Simulation summary

[r2SCAN+rVV10] LaLuAl2O6 (I-42m), +2% [110] uniaxial strain, lateral dimensions fixed (remark: doubtful): hole effective mass (harmonic mean over directions) = 1.208 m_e
[PBE+D3(BJ)] MgI2O6 (P3), under biaxial strain of +0.8% in the (0001) plane: energy difference ΔE with respect to the unstrained lattice = 0.543 meV atom⁻¹, average in-plane stress (σxx + σyy)/2 (tensile > 0) = 0.915 GPa